At the PBEsol level, Ga3NiMg2 (R-3m, no. 166) shows a density of states N(E) averaged over approximately EF ± 0.4 eV of 0.355 states/eV per atom and a Γ-point frequency of the computational cell's topmost phonon branch of 285.9 1/cm.

At the r2SCAN level, CaAgTeF (P4/nmm) (+1% uniaxial strain along [001]) shows an effective mass of electrons of 0.26 m_e.

According to optB88-vdW, Ti3Se (Cmcm, no. 63) has a calculated band-gap energy of 0.00 eV.

At the r2SCAN level, Sn2CuAuPd4 (Pmmm, no. 47) shows a density of states N(E) averaged over approximately EF ± 0.2 eV of 0.550 states/eV per atom.

According to PBEsol, CuCoWTi (Pm, no. 6) has a V/N of 13.2 Å3/atom.

At the vdW-DF3-opt1 level, diplatinum silicide (Fm-3m, no. 225) (remark: without LO-TO splitting) shows a highest-frequency Γ mode without LO–TO splitting of 326 1/cm.

According to HSE06, Pt3Pd3Ta2 (Pmmm, no. 47) has a V/N of 15.3 Å3/atom.

At the HSE06 level, Cd4Hg2S3Se3 (P3m1, no. 156) (external pressure of 1 GPa) shows a calculated band-gap energy of 1.01 eV.